Computed values

With revPBE, we obtain for a neutral Ge vacancy (site 5 of 6) in SiGe (Cm) (36-atom cell) a calculated HOMO-LUMO energy gap ΔEHL of 0.000 eV. Calculations on the Si_P defect in rhombohedral Al2NP (R3m) (site fraction 1/7) with PBEsol yield a calculated HOMO-LUMO energy gap ΔEHL of 0.000 eV.